Simulation summary

SrAu₂Al₂ (100) surface (P4/nmm), terminated by SrAu₂Al₂ over SrAu₂Al₂ | DFT (r2SCAN) | direction-averaged surface stress (tensile positive) 0.9 N/m
Cu₂HgSiTe₂Se₂ (C2), P atom occupying a Si lattice site | r²SCAN+rVV10 with HSE06 band edges | transition level ε(0/+1) measured from the VBM 0.71 eV | transition level ε(0/+1) measured down from the CBM 0.12 eV
PbSb₂Te₄ (101̄4) surface (R3̄m), terminated by Te over Sb | r²SCAN+rVV10 | Δz of surface Te (positive away from the slab center) -0.09 Å
Sr₃Ga₄O₉ (P1̄), antisite Ga on the Sr sublattice, site 2i at 0.31 0.21 0.46 | r²SCAN with HSE06 band edges | N_unpaired (q = +1) 0.00 | N_unpaired (q = 0) 1 | N_unpaired (q = -1) 0.00